Simulation summary

orthorhombic InSbS3 [Cmc2_1] | TASK | harmonic mean of the directional hole effective masses: 0.624 m_e
Lu2OSeF2 [R-3m] | DFT (PBEsol) | atomic volume: 14.5 Å³/atom
α-oxygen (O) | r2SCAN+D3(BJ) (remark: without LO-TO splitting) | highest-frequency Γ mode without LO–TO splitting: 1641 cm^-1
Ag4Sn2S2Te3Se [P1] | r2SCAN meta-GGA | average distance d_avg from Te to the 4 nearest atoms: 2.778 angstrom
FrCsIn2S4 [C2] | DFT (PBEsol) | electron effective mass m*: 0.30 m_e
CuPF6 [Fm-3m] | optB88-vdW (remark: doubtful) | harmonic mean of the directional hole effective masses: 6.022 m_e
monoclinic In3Ga4NAs6 [Cm] | DFT (PBEsol) | E_f: -0.19 eV atom⁻¹
MgSrF2 [R-3m] | PET-MAD-S 1.6 (machine-learned potential) | atomic volume: 18.1 Å³/atom